Computed values

A pair made of C substituting for O and Ca substituting for Hf (C_O–Ca_Hf) in baddeleyite-type hafnium(IV) oxide (charge -1, spin 1/2, on the O site with 3 Hf at a mean 2.08 Å, about C1 symmetry) was studied in DFT-HSE06, where its net spin on all the C atoms equals 0.72 electrons, its net spin on all the Ca atoms equals 0.00 electrons, its net spin on all the Hf atoms equals 0.07 electrons and its net spin on all the O atoms equals 0.21 electrons.

N on C's site next to O on C's site in C [Fd-3m] (charge 0, spin 1/2, about Cs symmetry) was studied in r2SCAN on HSE06 geometries, where its net spin on all the C atoms equals 0.90 electrons, its net spin on all the N atoms equals 0.01 electrons and its net spin on all the O atoms equals 0.10 electrons.